Ru(0001) (clean surface), reaction Ru(EtCp)2 → C14H17Ru* + H* (by C-H scission; Ru(EtCp)2 = bis(ethylcyclopentadienyl)ruthenium) at a full inhibitor layer of (tert-butyl)(dimethylamino)dimethylsilane (bound by SiMe2(tBu)(NMe2) → SiC8H20N* + ½ H2; 1.9 per nm²), less one molecule per cell,, surface cell area 1.57 nm² | r²SCAN+rVV10 (remark: an unconfirmed saddle; the inhibitors move aside, over an unknown barrier) | net Bader charge of the reacting Ru atom at the TS: 0.13 e | net Bader charge of the reacting C atom at the TS: -0.30 e | net Bader charge of the reacting H atom at the TS: -0.06 e